First-principles data

| Compound | Space group | Theory | Real part of the dielectric constant at a wavelength of 633 nm | Imaginary permittivity ε″ at 633 nm |
|---|---|---|---|---|
| Ca6Pd5Pt | Cmmm, orthorhombic | DFT (r2SCAN) | -12 | 8.8 |
| CaZr2N3 | Immm, orthorhombic | DFT (r2SCAN) | 3.5 | 3.7 |
| CaAg4Sn12 | Im-3, cubic | DFT (r2SCAN) | -21 | 24 |
| B2 RhAl | Pm-3m | DFT (r2SCAN) | 1.0 | 14 |